Calculated properties

[harmonic transition-state theory on rev-vdW-DF2] the reaction Rh(EtCp)(cod)* + O* → Rh(cyclo[CH2CH2CHCHCH2CHCHCH])(EtCp)* + OH* on Rh(111) precovered with 7.6 O per nm², 1.57 nm² cell, cod: 1,5-cyclooctadiene (remark: this method missed its lab check on clean surfaces' barriers; includes a transfer of charge that depends on the cell, and is probably overstated; the layer has a lower arrangement that the search missed; the layer rearranges into a higher form than its reference, and a lower one may exist; the search may have missed a lower arrangement of the layer; may be too fast, as any rise to the separated fragments isn't counted): log10 of the forward rate constant in s⁻¹ at 200 °C, per site at unit coverages = 5.6, log10 of the forward rate constant in s⁻¹ at 300 °C, per site at unit coverages = 6.9, log10 of the forward rate constant in s⁻¹ at 400 °C, per site at unit coverages = 7.8